First-principles data

## Be1 S3 Te1 Zn3 in R3m, rhombohedral
SevenNet-l3i5 (machine-learned potential) results
volume per atom: 21 A^3/atom